Bi15 O64 Pt1 V16 (#119)
functional: r2SCAN
remark: the magnetic order is undecided
max. atomic moment: 0.54 μ_B
μ<sub>0M</sub>: 0.01 T

Ti3Pd2 (P4/mmm)
functional: r2SCAN
remark: the magnetic order is undecided
max. atomic moment: 0.68 μ_B
μ<sub>0M</sub>: 0.08 T
magnitude of the spin polarisation P at the Fermi energy: 2 %
min(E<sub>non</sub>-FM) − E<sub>FM</sub>: -7 meV per magnetic atom

Lu1 Ni2 Si3 (#139)
functional: r2SCAN
remark: the magnetic order is undecided
max. atomic moment: 0.36 μ_B
μ<sub>0M</sub>: 0.00 T
magnitude of the spin polarisation P at the Fermi energy: 0.00 %
min(E<sub>non</sub>-FM) − E<sub>FM</sub>: -1 meV per magnetic atom

Cl6 Mo1 Na3 (#163)
functional: r2SCAN+U+rVV10
remark: the magnetic order is undecided
max. atomic moment: 2.17 μ_B
μ<sub>0M</sub>: 0.14 T
min(E<sub>non</sub>-FM) − E<sub>FM</sub>: 0.0 meV per magnetic atom

MgCd2MnTe4 (Pmm2)
functional: r2SCAN
max. atomic moment: 4.40 μ_B
μ<sub>0M</sub>: 0.00 T
min(E<sub>non</sub>-FM) − E<sub>FM</sub>: -25 meV per magnetic atom

Co3 In2 O8 (#12)
functional: r2SCAN
remark: the magnetic order is undecided
max. atomic moment: 0.32 μ_B
μ<sub>0M</sub>: 0.09 T
magnitude of the spin polarisation P at the Fermi energy: 100 %
min(E<sub>non</sub>-FM) − E<sub>FM</sub>: 3 meV per magnetic atom

Hf4 Sb1 Sc2 Sn1 (#38)
functional: r2SCAN
remark: the magnetic order is undecided
max. atomic moment: 0.16 μ_B
μ<sub>0M</sub>: 0.04 T
magnitude of the spin polarisation P at the Fermi energy: 1 %
min(E<sub>non</sub>-FM) − E<sub>FM</sub>: 3 meV per magnetic atom

Ba3 In1 Ir2 O9 (#194)
functional: r2SCAN
remark: the magnetic order is undecided
max. atomic moment: 0.17 μ_B
μ<sub>0M</sub>: 0.00 T
magnitude of the spin polarisation P at the Fermi energy: 0.00 %
min(E<sub>non</sub>-FM) − E<sub>FM</sub>: -3 meV per magnetic atom

Ga7OsTa8F48 (P1)
functional: r2SCAN
remark: the magnetic order is undecided
max. atomic moment: 1.86 μ_B
μ<sub>0M</sub>: 0.03 T
min(E<sub>non</sub>-FM) − E<sub>FM</sub>: 0.0 meV per magnetic atom

Fe1 Li4 O12 Sb1 W2 (#1)
functional: r2SCAN+U
max. atomic moment: 3.96 μ_B
μ<sub>0M</sub>: 0.00 T
min(E<sub>non</sub>-FM) − E<sub>FM</sub>: -19 meV per magnetic atom

Li4 Mn2 O12 P3 (#2)
functional: r2SCAN+U
max. atomic moment: 4.19 μ_B
μ<sub>0M</sub>: 0.00 T
min(E<sub>non</sub>-FM) − E<sub>FM</sub>: -1 meV per magnetic atom

As24 Cd11 Re1 (#21)
functional: r2SCAN+rVV10
max. atomic moment: 1.68 μ_B
μ<sub>0M</sub>: 0.04 T

Ba24 O40 V7 Zn1 (#119)
functional: r2SCAN+U
remark: the magnetic order is undecided
max. atomic moment: 0.71 μ_B
μ<sub>0M</sub>: 0.01 T
min(E<sub>non</sub>-FM) − E<sub>FM</sub>: 0.0 meV per magnetic atom

Ho8Cr7O28(PO4) (I222)
functional: r2SCAN+U
remark: 4f moments left out
max. atomic moment: 0.80 μ_B
μ<sub>0M</sub>: 0.13 T
min(E<sub>non</sub>-FM) − E<sub>FM</sub>: 4 meV per magnetic atom

Co9S8 (Fm-3m)
functional: r2SCAN
remark: the magnetic order is undecided
max. atomic moment: 0.29 μ_B
μ<sub>0M</sub>: 0.00 T
magnitude of the spin polarisation P at the Fermi energy: 0.00 %
min(E<sub>non</sub>-FM) − E<sub>FM</sub>: -0.4 meV per magnetic atom

Ni3 S8 (#148)
functional: r2SCAN+rVV10
max. atomic moment: 1.09 μ_B
μ<sub>0M</sub>: 0.07 T
magnitude of the spin polarisation P at the Fermi energy: 27 %
min(E<sub>non</sub>-FM) − E<sub>FM</sub>: -26 meV per magnetic atom